First-principles data

Compound  Method  Remark  Result
Er5Si3 on Si(001), with segregated Pd  r2SCAN with HSE06 band edges  this method failed its lab check; 4f levels left out  electron barrier 0.29 eV; hole barrier 0.83 eV
amorphous Sc2Zr2O7 gate dielectric on GaAs  r2SCAN with hybrid band edges, after melting in r2SCAN  this method failed its lab check  electron barrier 1.726 eV; hole barrier 2.839 eV
Fm-3m ThP(100) on Pnnm OsAs2(010)  r2SCAN+rVV10 with HSE06 band edges  this method failed a lab check: a barrier's change between two metals on one substrate  electron barrier 0.27 eV; hole barrier 0.99 eV
Bi on top of GaN (0001)  r2SCAN with HSE06 band edges  this method failed its lab check  electron barrier 0.59 eV; hole barrier 2.56 eV
W(110) on LiTaO3(10−10) (lithium niobate structure)  r2SCAN+rVV10 with HSE06 band edges  -  electron barrier 1.02 eV
Ir (111) bonded to corundum-type Al2O3 (01−12)  r2SCAN+rVV10 with HSE06 band edges  -  electron barrier 4.56 eV
ZrRu2 on top of CdSe (0001)  r2SCAN with HSE06 band edges  this method failed its lab check  electron barrier -0.47 eV; hole barrier 1.88 eV
cubic YPd3 (110)/rhombohedral BaTiO3 (11-20) stack  r2SCAN+rVV10 with HSE06 band edges  this method failed a lab check: a barrier's change between two metals on one substrate  electron barrier 0.19 eV; hole barrier 3.48 eV
AgMg(110) on AlN(10−10) (wurtzite structure)  r2SCAN+rVV10 with HSE06 band edges  -  electron barrier 3.01 eV
HfPd3 on top of 6H-SiC (000-1)  r2SCAN with HSE06 band edges  this method failed its lab check  electron barrier 1.05 eV; hole barrier 1.86 eV
tetragonal CoSn2 (100)/6H SiC (0001)B stack  r2SCAN+rVV10 with HSE06 band edges  this method failed a lab check: a barrier's change between two metals on one substrate  electron barrier 1.68 eV; hole barrier 1.23 eV
Fm-3m LaMg3(110) on P-4m2 HgCdTe2(112) [zincblende (110)]  r2SCAN+rVV10 with HSE06 band edges  this method failed a lab check: a barrier's change between two metals on one substrate  electron barrier -0.51 eV; hole barrier 0.94 eV